{"formula": "Ga2Zn2Mg2Ca", "sg": "R-3m", "xc": "DFT (r2SCAN)", "volume [Å^3/atom]": 20.0}
{"formula": "CsCuS", "sg": "Pnma", "xc": "r2SCAN+rVV10", "volume [Å^3/atom]": 32.7}
{"formula": "CuLi2Cl3", "sg": "Imm2", "xc": "DFT (r2SCAN)", "volume [Å^3/atom]": 19.9}
{"formula": "Au5As", "sg": "Amm2", "xc": "DFT (r2SCAN)", "volume [Å^3/atom]": 17.8}
{"formula": "Sn2Pt2Sr", "sg": "C2/m", "xc": "DFT (r2SCAN)", "volume [Å^3/atom]": 24.0}
{"formula": "FeGa2O4", "sg": "I41/amd", "xc": "r2SCAN+U", "volume [Å^3/atom]": 10.6}
{"formula": "Zn4YBa3", "sg": "P4/mmm", "xc": "DFT (r2SCAN)", "volume [Å^3/atom]": 30.4}
{"formula": "AuYSe2", "sg": "Ama2", "xc": "DFT (r2SCAN)", "volume [Å^3/atom]": 23.9}
{"formula": "MnCeGe", "sg": "P4/nmm", "xc": "DFT (r2SCAN)", "volume [Å^3/atom]": 21.9}
{"formula": "Sr3EuIrO6", "sg": "R-3c", "xc": "DFT (r2SCAN)", "volume [Å^3/atom]": 14.5}
{"formula": "Pt3Nb13", "sg": "Amm2", "xc": "DFT (r2SCAN)", "volume [Å^3/atom]": 17.4}
{"formula": "SnRh5LaP2", "sg": "P4/mmm", "xc": "DFT (r2SCAN)", "volume [Å^3/atom]": 18.4}
{"formula": "Cd2PbRb2Te4", "sg": "C2/m", "xc": "r2SCAN+rVV10", "volume [Å^3/atom]": 36.3}
{"formula": "Cm2(C2O4)3·6H2O", "sg": "P-1", "xc": "r2SCAN+rVV10", "volume [Å^3/atom]": 9.9}
{"formula": "Cs4MoF7", "sg": "C2/m", "xc": "r2SCAN+U", "volume [Å^3/atom]": 25.5}
{"formula": "VSiSb", "sg": "P4/nmm", "xc": "DFT (r2SCAN)", "volume [Å^3/atom]": 16.3}
{"formula": "Pt7Mg12La2", "sg": "P-6", "xc": "DFT (r2SCAN)", "volume [Å^3/atom]": 19.8}
{"formula": "Cu4Sc3Si2", "sg": "P-62m", "xc": "DFT (r2SCAN)", "volume [Å^3/atom]": 15.4}
{"formula": "PaCe6S12", "sg": "R-3", "xc": "r2SCAN+rVV10", "volume [Å^3/atom]": 26.4}
{"formula": "TaTiLaGe2", "sg": "I-4m2", "xc": "DFT (r2SCAN)", "volume [Å^3/atom]": 20.7}
{"formula": "In7Pt2Ca", "sg": "I4/mmm", "xc": "DFT (r2SCAN)", "volume [Å^3/atom]": 23.2}
{"formula": "Zn(BH4)2", "sg": "I4122", "xc": "DFT (r2SCAN)", "volume [Å^3/atom]": 13.1}
{"formula": "AlV3", "sg": "P21/m", "xc": "DFT (r2SCAN)", "volume [Å^3/atom]": 13.9}
{"formula": "Ba2BeSb2", "sg": "Ibam", "xc": "r2SCAN+rVV10", "volume [Å^3/atom]": 33.7}